First-principles data

SevenNet-l3i5 (machine-learned potential) predicts that ScGaAl<sub>2</sub>N<sub>4</sub> (Cm) has an energy relative to the Pm ordering with 46% unlike pairs of -2.093 meV per atom.
MACE-MPA-0 (machine-learned potential) gives Ni<sub>2</sub>Fe<sub>2</sub>Co<sub>2</sub>Pd (Cm) (R3m configuration, 25% heteroatomic pairs) an energy relative to the Pm ordering with 46% unlike pairs of 8.526 meV per atom.
PBEsol+D3(BJ) predicts that CdHgZn<sub>2</sub>Te<sub>4</sub> (Amm2) (Cm configuration, 46% heteroatomic pairs) (remark: doubtful: it includes the strain energy of another functional's geometry) has an energy relative to the Pm ordering with 46% unlike pairs of 6.288 meV per atom.